Simulation summary

clean Ru(0001), surface Ru atom (bonded to 9 Ru, and to N and Zr of the adsorbate; 0.2 Å above the adsorbate-free surface's top heavy atom; one of 2 alike) beside intact adsorbed Zr(NEtMe)4, at a coverage of 0.63/nm²; RPBE ΔSCF on r2SCAN+rVV10 geometries (remark: its lab check passed, but had no case like this); Ru 3d5/2 binding energy (referenced to the Fermi level, calibrated to one measured line): 279.73 eV; Ru 3d5/2 binding energy shift relative to the substrate peak: -0.27 eV